First-principles data

Crystal	Case	Functional	Remark	ΔEf per adsorbate at 15.5 nm^-2 vs. N2(g), mean [eV]
N/Rh(100) adlayer system with atomic N	supercell area of 1.16 nm²	optB88-vdW//rev-vdW-DF2	the surface itself rearranges; at best metastable in rev-vdW-DF2; may be far too high, as forms that rebuild the surface were set aside	0.53